Simulation summary

[r2SCAN ΔSCF on r2SCAN+rVV10 geometries] (101)-oriented α-cristobalite SiO2 with a single-silanol surface concentration of 4.9 × 10¹⁴ cm⁻², C atom (bonded to 3 H and Al; one of 2 alike) of intact adsorbed AlMe2(OiPr), adsorbate coverage of 0.61 per nm² (remark: not checked against measurements): initial-state part of the C 1s shift (relative to C bonded to 3 H and Al in gaseous AlMe2(OiPr)) = -0.26 eV